Compound; System; Functional; Remark; Segregation energy relative to a substitutional site in bulk RhAl (negative = favorable segregation) [eV]
Σ3 (111)[1-10] symmetric tilt CSL boundary in CsCl-type RhAl with Rh substituted by Zr; segregation site: most compressed Rh, boundary area per solute atom = 0.61 nm²; DFT (r2SCAN); not checked against measurements; -2.04